Compound  Case  Theory  Remark  Change in outward dipole moment per cell from the initial surface to the transition state [e Å]  q_Hirshfeld(reacting H) at the TS [e]  q_Hirshfeld(reacting N) at the TS [e]
Si(100)-(2×1):H (one H per dimer atom)  reaction Si-H* + SiH3(NSi2H6) → Si-NSi2H6* + SiH4 (ligand's swap with surface hydrogen), 1.18 nm² cell  r²SCAN+rVV10  the saddle covers only part of the step  0.30  -0.10  -0.28